Calculated properties

Q: What does r²SCAN+U give for orthorhombic CsCrO2 (Fdd2)?
A: The largest atomic moment is 2.37 μB, the magnetisation is 0.48 T, the size of the spin polarisation at Fermi level is 100 % and the lead of parallel spins over the best other order is 47 meV per magnetic atom.

Q: What does r²SCAN+rVV10 give for trigonal MgMn2P2 (P-3m1)?
A: The largest atomic moment is 3.74 μB, the magnetisation is 0.00 T and the lead of parallel spins over the best other order is -437 meV per magnetic atom.

Task: estimate the r²SCAN result for cubic GdMg3Hg4 (Im-3m).
Answer: magnetic moment 0.97 μB/atom

Task: estimate the GGA-PBE result for monoclinic La3Os2O10 (C2/m).
Answer: magnetic moment 0.00 μB/atom

Q: What does r²SCAN+rVV10 give for tetragonal KRh2Sb2 (I4/mmm)?
A: The magnetic moment is 0.00 μB/atom.

Task: estimate the r²SCAN result for hexagonal LiScTl (P63/mmc).
Answer: largest atomic moment 0.16 μB, magnetisation 0.05 T, size of the spin polarisation at Fermi level 44 % and lead of parallel spins over the best other order 1.4 meV per magnetic atom

Q: What does r²SCAN+rVV10 give for cubic Gd3Cu3Sb4 (I-43d)?
A: The volume is 21.9 Å³/atom.

Q: What does r²SCAN+U give for monoclinic Li2V(PO4)F (C2/c)?
A: The density is 3.06 g/cm³ and the energy above competing phases is 61 meV/atom.

Task: estimate the GGA-PBE result for orthorhombic ErScIr4Si4 (Pmma).
Answer: volume 16.4 Å³/atom

Task: estimate the r²SCAN result for Li6MgSiH4 (I4/mmm).
Answer: density 1.24 g/cm³ and cohesive energy 2.43 eV/atom

Task: estimate the HSE result for hexagonal Ba3SnSe3Cl2 (P63/mcm).
Answer: calculated band gap 1.98 eV

Task: estimate the r²SCAN+rVV10 result for monoclinic Eu3PI3 (P21/m).
Answer: formation energy -1.76 eV/atom

Task: estimate the HSE result for tetragonal BaLu2PtO5 (P4/mbm).
Answer: calculated band gap 4.13 eV

Q: What does r²SCAN give for cubic Cs2TlBiBr6 (Fm-3m)?
A: The density is 4.51 g/cm³, the energy above competing phases is 13 meV/atom and the cohesive energy is 2.76 eV/atom.

Q: What does a fit to the RPA's screening (on r²SCAN's bands) give for K2BaSrAs2 (Pmc21)?
A: The inverse range of the screening is 1.12 Å⁻¹.

Q: What does r²SCAN give for monoclinic Cr2TaNbO8 (P2)?
A: The density is 5.85 g/cm³, the energy above competing phases is 45 meV/atom and the cohesive energy is 6.40 eV/atom.

Task: estimate the GGA-PBE result for cubic CaPb3 (Pm-3m).
Answer: magnetic moment 0.00 μB/atom

Q: What does GGA-PBE give for ZrCoNiAl (F-43m)?
A: The magnetic moment is 0.00 μB/atom.

Task: estimate the r²SCAN result for tetragonal Zr6RuRhCu (I4cm).
Answer: volume 19.5 Å³/atom

Q: What does vdW-DF-cx give for orthorhombic Tl2PbSb2O5 (Imm2)?
A: The formation energy is -1.04 eV/atom.

Q: What does HSE give for triclinic Li3MgTaO5 (P-1)?
A: The calculated band gap is 6.21 eV.

Q: What does HSE give for monoclinic Al4TiO8 (C2/m)?
A: The calculated band gap is 4.26 eV.

Q: What does r²SCAN+D4 give for (C4H8O2)(C2I2) (C2/m)?
A: The density is 2.58 g/cm³ and the energy above competing phases is 387 meV/atom.

Q: What does r²SCAN give for orthorhombic KTaS3 (Pnma)?
A: The density is 3.77 g/cm³, the energy above competing phases is -23 meV/atom and the cohesive energy is 4.85 eV/atom.

Task: estimate the r²SCAN result for trigonal Mg(CN)2 (P-3m1).
Answer: magnetic moment 0.00 μB/atom

Task: estimate the r²SCAN result for NaCl-type InTe.
Answer: density 6.66 g/cm³, energy above competing phases 90 meV/atom, cohesive energy 2.72 eV/atom and states at Fermi level 0.46 per eV per atom
As measured, InTe (tetragonal, I4/mcm) has a density of 6.29 g/cm³.

Q: What does GGA-PBE give for monoclinic Na2SnS3 (C2/m)?
A: The formation energy is -0.86 eV/atom.

Task: estimate the r²SCAN+rVV10 result for α-CrF4.
Answer: magnetic moment 0.00 μB/atom

Task: estimate the r²SCAN+rVV10 result for Ba2BeBiN (P21/m).
Answer: shear modulus 8 GPa and Young's modulus 20 GPa

Q: What does r²SCAN give for Heusler ScPd2Sn?
A: The shear modulus is 38 GPa and the Young's modulus is 103 GPa.

Q: What does r²SCAN give for hexagonal LuNiPb (P-62m)?
A: The shear modulus is 52 GPa and the Young's modulus is 132 GPa.

Q: What does r²SCAN give for rhombohedral BaCe2YbO6 (R3)?
A: The magnetic moment is 0.00 μB/atom.